According to r2SCAN, YZr2Rh [P4mm] has a bulk resistivity at room temperature of 96.5 μΩ·cm.
At the PBEsol+D3(BJ) level, SiSbH [P3m1] (remark: doubtful: it relaxed to a cell whose proportions differ from the given one's by over 8%) shows a volume of 20.6 Å^3/atom.
According to HISS, NbRu₂RhAl₂ [P2/m] has a theoretical bandgap of 0.00 eV.
According to PET-OMAD-S (machine-learned potential), W₅NbRh₂ [P-4m2] has a single-crystal elastic constant C44 of 64.90 GPa, a VRH Poisson's ratio of 0.340, a polycrystalline longitudinal sound velocity of 4.990 km s⁻¹, a polycrystalline transverse sound velocity of 2.458 km s⁻¹ and a Debye characteristic temperature from elastic data of 329.9 K.
At the PBEsol level, MgHg₂Te₃ [P3m1] shows a bulk modulus of 40 GPa.
According to PBEsol, CuAlGaO₄ [Imma] has a VRH Poisson's ratio of 0.360, a polycrystalline longitudinal sound velocity of 6.996 km s⁻¹, a polycrystalline transverse sound velocity of 3.269 km s⁻¹ and a Debye characteristic temperature from elastic data of 511.1 K.
At the AM05 level, ScMnPt₂ [I4/mmm] (lattice parameters set to TiMnPt₂ values) shows a net magnetization of 1.02 μB per atom.
According to r2SCAN, MgZn3STe3 [R3m] (remark: without LO-TO splitting) has an ω_max(Γ) of 327 1/cm.
At the LAK level, Sc2AsSe [R-3m] shows a volume of 21.2 Å^3/atom.
At the r2SCAN+rVV10 level, AlBN₂ [Pm] (at 5 GPa) shows a theoretical bandgap of 1.96 eV.
At the MACE-MPA-0 (machine-learned potential) level, RbVCl₆ [F-43m] (remark: without LO-TO splitting) shows an ω_max(Γ) of 329 1/cm.
According to LDA, MgY₂Co₂ [Immm] (at 1.5 GPa) has a volume of 18.0 Å^3/atom.